Simulation summary

- Mg6AsP3 (#206): r²SCAN+rVV10 magnetization M 0.00 μB per atom
- intermetallic BaCaSn2 (#11): DFT-r2SCAN magnetization M 0.00 μB per atom
- CaMn3Si2O8 (#31): r²SCAN+U magnetization M 0.00 μB per atom
- VSbO5 (#14): r²SCAN+rVV10 magnetization M 0.00 μB per atom
- YGa3Te6 (yttrium gallium telluride) (#163): r²SCAN+rVV10 magnetization M 0.00 μB per atom
- Ca3Lu3Ni16Ge7 (calcium lutetium nickel germanide) (#160): DFT-r2SCAN magnetization M 0.00 μB per atom
- MgPtO2(OH)2 (P21/c): DFT-r2SCAN magnetization M 0.00 μB per atom
- W3C2O2 (#166): DFT-r2SCAN magnetization M 0.00 μB per atom
- Nb16Co15Ge16 (niobium cobalt germanide) (#217): DFT-r2SCAN magnetization M 0.00 μB per atom
- PtSn4Te2 (P-3m1): DFT-r2SCAN magnetization M 0.00 μB per atom
- K6PdAs2 (potassium palladium arsenide) (#166): r²SCAN+rVV10 magnetization M 0.00 μB per atom
- HoPdSb (holmium palladium antimonide) (#216): DFT-r2SCAN (remark: 4f moments left out) magnetization M 0.00 μB per atom
- Ta3WOs5Ir3Zn4 (#160): DFT-r2SCAN magnetization M 0.00 μB per atom
- CsZr3CoAs2S2 (#166): DFT-r2SCAN magnetization M 0.00 μB per atom
- MgSi2B12 (#39): DFT-r2SCAN magnetization M 0.00 μB per atom
- intermetallic MnPtAl (#194): DFT-r2SCAN magnetization M 1.34 μB per atom
- W3BeB3 (tungsten beryllium boride) (#63): DFT-r2SCAN magnetization M 0.00 μB per atom
- Mg4Ag11Be (Cmcm): DFT-r2SCAN magnetization M 0.00 μB per atom
- BiCu15MgZn8Ge7S32 (P-4): DFT-r2SCAN magnetization M 0.00 μB per atom
- In2TeSe (#187): r²SCAN+rVV10 magnetization M 0.00 μB per atom
- intermetallic Mn2HfAl (#225): DFT-r2SCAN magnetization M 1.35 μB per atom
- RaCaSiO4 (Pnma): DFT-r2SCAN magnetization M 0.00 μB per atom
- SnP2O6F2 (P-3): DFT-r2SCAN magnetization M 0.00 μB per atom
- Ni5Ir2Al5Si3 (nickel iridium aluminum silicide) (#160): DFT-r2SCAN magnetization M 0.00 μB per atom